{"formula": "Y₂AlGe₃", "sg": "Pnma, #62", "xc": "PBEsol", "elastic shear modulus [GPa]": 46, "Young's modulus [GPa]": 115}
{"formula": "(110)-oriented chalcopyrite AgAlTe₂ surface", "xc": "the study of adsorption in HSE06 (starting from r2SCAN+rVV10's structures)", "O adsorption energy (HSE06) [eV]": 0.77, "S adsorption energy (HSE06) [eV]": 0.15, "E_ads(O) − E_ads(S) (HSE06) [eV]": 0.62}
{"formula": "BaSr₃Sn₄O₁₂", "sg": "Pm, #6", "xc": "r2SCAN", "r2SCAN electronic dielectric constant": 4.07}
{"formula": "Sc₂GeSe₄", "sg": "Fd-3m, #227", "xc": "r2SCANh", "cell volume per atom [Å³/atom]": 25.8}
{"formula": "Cu2GeTe3", "sg": "Cc", "xc": "r2SCAN+rVV10", "ρ [g/cc]": 6.11, "energy relative to competing phases [meV atom⁻¹]": 17, "cohesive energy [eV per atom]": 3.40, "expt.": "Cu2GeTe3 (phase not stated): density 5.92 g/cm³"}
{"formula": "La₁₆SnSi₁₁", "sg": "P-4, #81", "xc": "r2SCAN", "net magnetization [μ_B/atom]": 0.00}
{"formula": "LaNiSi", "sg": "I41md", "case": "no spin", "xc": "r2SCAN", "cell volume per atom [Å³/atom]": 20.4}
{"formula": "MgCd₂ZnSe₄", "sg": "I-4, #82", "xc": "r2SCAN", "net magnetization [μ_B/atom]": 0.00}
{"formula": "PrPt₂Al₃", "sg": "C2/m, #12", "xc": "r2SCAN", "remark": "4f moments left out", "net magnetization [μ_B/atom]": 0.00}
{"formula": "LaMo5O8", "sg": "P21/c", "case": "(011) surface", "xc": "r2SCAN", "remark": "on (011), with the saddle 0.05 eV below the gas", "ΔE‡_diss from H₂(g) (r²SCAN) [eV]": 0}
{"formula": "La3U2O10", "sg": "C2/m", "case": "(31-2) surface", "xc": "r2SCAN", "E_surf [J/m²]": 0.77}
{"formula": "Ti4VGa3", "sg": "I4/mmm", "case": "(314) surface", "xc": "r2SCAN", "E_surf [J/m²]": 2.17}
{"formula": "(10-11)-oriented Zn₁₈W₁₇MoN₃₆ surface", "sg": "P-6m2, #187", "xc": "r2SCAN", "remark": "may be polar", "E_surf [J/m²]": 2.28}
{"formula": "(112)-oriented DyRhGa₅ surface", "sg": "P4/mmm, #123", "xc": "RPBE", "RPBE-calculated hydrogen adsorption energy ΔE_H* [eV]": -0.12, "DFT-RPBE OH adsorption energy [eV]": -0.76, "H adsorption energy minus OH adsorption energy (RPBE) [eV]": 0.64}
{"formula": "Lu₂Sn₂O₇", "sg": "Fd-3m, #227", "xc": "r2SCAN+rVV10", "cell volume per atom [Å³/atom]": 12.3}
{"formula": "CrCoGe", "sg": "P6₃/mmc, #194", "xc": "r2SCAN", "maximum local moment m_max [Bohr magnetons]": 2.91, "μ_0M_s [T]": 0.00, "magnitude of the spin polarization at the Fermi level [%]": 0.00, "energy advantage of parallel spin alignment over the best alternative arrangement [meV per magnetic atom]": -146}